r2SCAN predicts that Mg_Si–H_i in β-trisilicon tetranitride in P6_3/m (spin magnetic moments of 1 and 0 μB in charge states 0 and -1, respectively, metastable in charge state 0) (remark: depends on the cell's size; this method missed its lab check) has a (−/0) defect level above the top of the valence band of 0.23 eV and a (−/0) defect level below the bottom of the conduction band of 4.76 eV. DD-r2SCAN gives C_O–S_O in monoclinic hafnium dioxide (global-minimum configuration found for each charge state) (remark: its two charges lie on unlike sites or axes; not checked against measurements) a (0/+) defect level above the top of the valence band of 3.62 eV, a dε(+1/0)/dP, referenced to the VBM of 7 meV/GPa and a pressure coefficient of the energy separation from the (+1/0) level up to the CBM of 1 meV/GPa. DD-RSH-CAM gives vanadium incorporated on the Al sublattice in ordered Sc0.125Al0.875N in Cm (ordered-alloy cell, site 2a, N coordination number 4, mean interatomic distance to these N atoms 1.91 Å) (remark: less sure for a partly filled d or f shell; a charge may not be stable; this method missed its lab check) a (2−/−) defect level above the top of the valence band of 5.96 eV and a (2−/−) defect level below the bottom of the conduction band of 0.04 eV. DD-r2SCAN gives a C_O center in alpha-aluminium oxide (spin-polarized, total moment 0 μB at charge state +4 and 1 μB at charge state +3) (remark: it has rearranged away from the named sites; the same atoms are lower as another defect; an unsure charge correction) a (3+/4+) defect level above the top of the valence band of 2.42 eV and a (3+/4+) defect level below the bottom of the conduction band of 7.73 eV. r2SCAN+rVV10 on r2SCAN geometries predicts that an extra Co atom in amorphous TeO2 (mean over cells' lowest sites) (remark: not checked against measurements; a learned potential made the glass; charge or spin leaves the guest in some cells) has a (−/0) defect level above the top of the valence band of 2.40 eV. DD-RSH-CAM gives W on Ge's site in Ge4Se3S in P-1 (an ordered alloy, on the 2i site with 1 S + 2 Se neighbours at a mean 2.53 Å) (remark: spin-orbit coupling matters here, and is left out; less sure for a partly filled d or f shell; a charge may not be stable) a (2−/−) defect level above the top of the valence band of 1.27 eV and a (2−/−) defect level below the bottom of the conduction band of 0.14 eV. HSE06 predicts that interstitial Pd in InAl3P4 in P-43m (an ordered alloy) (remark: a lower state may be missing; less sure for a partly filled d or f shell; the host's gap may be too narrow; this method missed its lab check) has a (0/+) defect level above the top of the valence band of 0.16 eV and a (0/+) defect level below the bottom of the conduction band of 2.25 eV. G₀W₀@r2SCAN + r2SCAN relaxation energies predicts that a Ni_Ge center in ordered Ge0.25Si0.75 in P-4m2 (ordered alloy) (remark: less sure for a partly filled d or f shell; not converged with the cell's size; not checked against measurements) has a (0/+) defect level above the top of the valence band of 0.16 eV. HSE06 on r2SCAN geometries gives an additional indium atom in the amorphous Ga2O3 matrix (mean of per-cell minimum-energy sites) (remark: not checked against measurements; a learned potential made the glass; charge or spin leaves the guest in some cells; an electronic state is unsure; a charge between them is left out, as it didn't stay on the guest) a (+/3+) defect level above the top of the valence band of 2.96 eV. r2SCAN predicts that Fe on Sn's site in rutile SnO2 in P42/mnm (in its lowest form at each charge) (remark: not checked against measurements) has a (0/+) defect level above the top of the valence band of 0.47 eV, a dε(+1/0)/dP, referenced to the VBM of 28 meV/GPa and a pressure coefficient of the energy separation from the (+1/0) level up to the CBM of 26 meV/GPa. DD-r2SCAN predicts that a Cu_Ti center in antiferrodistortive strontium titanium oxide (spin-polarized, total moment 0 μB at charge state +1 and 1 μB at charge state 0) (remark: depends on the cell's size; the host itself traps this carrier about as well; may include a distortion of the host itself) has a (0/+) defect level above the top of the valence band of 0.83 eV and a (0/+) defect level below the bottom of the conduction band of 2.93 eV. r2SCAN predicts that an extra Sn atom in hydrogenated amorphous silicon carbide (SiC:H) with 42% H (mean over cells' lowest sites) (remark: not checked against measurements; the glass is a bond-switching model; inside a band) has a (+/2+) defect level above the top of the valence band of -0.10 eV. DD-r2SCAN gives Mg_Ga–v_Ga in β-gallia in C2/m (on Ga bonded to 4 O at 1.84 Å on average and Ga bonded to 6 O at 2.00 Å on average, magnetization 2 μB per cell at charge -2 and 1 μB per cell at charge -3, not the lowest-energy form at charge -3) (remark: the pair isn't bound at some charges; its two charges lie on unlike sites) a (3−/2−) defect level above the top of the valence band of 3.47 eV and a (3−/2−) defect level below the bottom of the conduction band of 2.07 eV. HSE06 gives a Li_Be center in wurtzite beryllium monoxide in P6_3mc (spin-polarized, total moment 2 μB at charge state +1 and 1 μB at charge state 0) a (0/+) defect level above the top of the valence band of 0.10 eV and a (0/+) defect level below the bottom of the conduction band of 9.46 eV. DD-r2SCAN predicts that Si_Ga–v_Ga in GaP (gallium monophosphide) (global-minimum configuration found for each charge state) (remark: not checked against measurements) has a (2−/−) defect level above the top of the valence band of 0.93 eV, a dε(-1/-2)/dP, referenced to the VBM of -9 meV/GPa and a pressure coefficient of the energy separation from the (-1/-2) level up to the CBM of -8 meV/GPa. G₀W₀@r2SCAN + r2SCAN relaxation energies predicts that a Pb_Zn center in ordered Mg0.5Zn0.5O in Pmc2_1 (ordered alloy) (remark: spin-orbit coupling matters here, and is left out; the host's gap may be too narrow; not converged with the cell's size; not checked against measurements) has a (0/+) defect level above the top of the valence band of 2.45 eV. r2SCAN with HSE06 band edges gives an As_i center in ordered In0.5Al0.5P in P-4m2 (remark: a lower state may be missing) a (0/+) defect level above the top of the valence band of 1.08 eV, a (0/+) defect level below the bottom of the conduction band of 1.19 eV, a (−/0) defect level above the top of the valence band of 1.58 eV and a (−/0) defect level below the bottom of the conduction band of 0.68 eV. rev-vdW-DF2 predicts that Ni on W's site beside a vacancy of S in free-standing monolayer 2H-WS2 (remark: such values missed their lab check) has a (2−/−) defect level above the top of the valence band of 2.58 eV, a (2−/−) defect level below the bottom of the conduction band of -0.71 eV and an ε(-1/-2) vs. vacuum of -3.35 eV. r2SCAN predicts that Mg_In–P_In in InP (indium monophosphide) (global-minimum configuration found for each charge state) has a (0/+) defect level above the top of the valence band of 0.91 eV, a dε(+1/0)/dP, referenced to the VBM of 24 meV/GPa and a pressure coefficient of the energy separation from the (+1/0) level up to the CBM of 62 meV/GPa. HSE06 predicts that Ga on Si's site next to S on Si's site in diamond cubic Si in Fd-3m (in its lowest form at each charge) has a (0/+) defect level above the top of the valence band of 0.95 eV, a dε(+1/0)/dP, referenced to the VBM of -6 meV/GPa and a pressure coefficient of the energy separation from the (+1/0) level up to the CBM of -12 meV/GPa. dielectric-dependent range-separated hybrid r2SCAN predicts that monolayer 1T-PtSe2 (free-standing) containing NO_Se (remark: such values missed their lab check) has a (0/+) defect level above the top of the valence band of 0.38 eV, a (0/+) defect level below the bottom of the conduction band of 2.09 eV and an ε(+1/0) vs. vacuum of -6.06 eV. HSE06 predicts that an Au_i center in bixbyite scandium(III) oxide (remark: a lower state may be missing; spin-orbit coupling matters here, and is left out; less sure for a partly filled d or f shell; an unsure finite-size correction; a charge may not be stable; the carriers may be the host's own; the host's gap may be too narrow; this method missed its lab check) has a (4+/5+) defect level above the top of the valence band of 0.46 eV and a (4+/5+) defect level below the bottom of the conduction band of 5.26 eV. r2SCAN with HSE06 band edges predicts that a Nb_Ta center in ferroelectric lithium metatantalate (remark: less sure for a partly filled d or f shell; the host's gap is unsure) has a (−/0) defect level above the top of the valence band of 4.87 eV and a (−/0) defect level below the bottom of the conduction band of 0.56 eV. r2SCAN predicts that a Mg_Ge center in α-quartz germanium oxide in P3_121 (spin-polarized, total moment 1 μB at charge state -1 and 0 μB at charge state -2) (remark: this method missed its lab check) has a (2−/−) defect level above the top of the valence band of 2.13 eV and a (2−/−) defect level below the bottom of the conduction band of 2.09 eV. HISS gives a Ta_i center in GaN (gallium mononitride) (spin magnetic moments of 1 and 0 μB in charge states +4 and +3, respectively, metastable in charge state +4) (remark: the same atoms are lower as another defect; an unsure charge correction; this method missed its lab check) a (3+/4+) defect level above the top of the valence band of 1.07 eV and a (3+/4+) defect level below the bottom of the conduction band of 2.99 eV. HSE06 gives Mg_B–H_i in BN (boron nitride) in F-43m (global-minimum configuration found for each charge state) (remark: one charge would lose its carrier to a band; not checked against measurements) a (0/+) defect level above the top of the valence band of -0.02 eV, a dε(+1/0)/dP, referenced to the VBM of 0 meV/GPa and a pressure coefficient of the energy separation from the (+1/0) level up to the CBM of 4 meV/GPa. HSE06 predicts that W_In–O_i in InGaZnO4 (indium gallium zinc oxide) in P2/m (cation-ordered structure, In site coordinated by 6 O, average distance 2.19 Å, total magnetic moment 1 μB for q = +2 and 0 μB for q = +1, metastable configuration for q = +1) (remark: one charge is never the lowest (negative U)) has a (+/2+) defect level above the top of the valence band of 1.11 eV and a (+/2+) defect level below the bottom of the conduction band of 1.91 eV. HSE06 gives a Bi_Ti center in anatase titanium(IV) oxide (spin-polarized, total moment 0 μB at charge state +1 and 1 μB at charge state 0) (remark: one charge is never the lowest (negative U)) a (0/+) defect level above the top of the valence band of 2.93 eV and a (0/+) defect level below the bottom of the conduction band of 0.75 eV. DD-RSH-CAM gives Co on Ti's site in Pb2ZrTiO6 in R3m (remark: less sure for a partly filled d or f shell; this method missed its lab check) a (−/3+) defect level above the top of the valence band of 0.56 eV, a (−/3+) defect level below the bottom of the conduction band of 3.86 eV, a (2−/−) defect level above the top of the valence band of 1.55 eV and a (2−/−) defect level below the bottom of the conduction band of 2.86 eV. r2SCAN+rVV10 gives isolated Pt adatom on an unsupported 1T-ZrS2 monolayer (remark: one charge is never the lowest in HSE06 (negative U); such values missed their lab check) a (0/+) defect level above the top of the valence band of 0.14 eV, a (0/+) defect level below the bottom of the conduction band of 1.39 eV and an ε(+1/0) vs. vacuum of -6.66 eV. r2SCAN+rVV10 with HSE06 band edges + a hydrogenic model with r2SCAN's band mass gives a Li_i center in 2H-molybdenum(IV) telluride in P6_3/mmc (remark: a lower state may be missing) a (0/+) defect level above the top of the valence band of 1.16 eV and a (0/+) defect level below the bottom of the conduction band of 0.03 eV. DD-RSH-CAM gives a Ti_i center in hafnon (hafnium(IV) silicate) (remark: a lower state may be missing; less sure for a partly filled d or f shell; this method missed its lab check) a (−/+) defect level above the top of the valence band of 6.61 eV, a (−/+) defect level below the bottom of the conduction band of 2.28 eV, a (2−/−) defect level above the top of the valence band of 6.91 eV and a (2−/−) defect level below the bottom of the conduction band of 1.99 eV.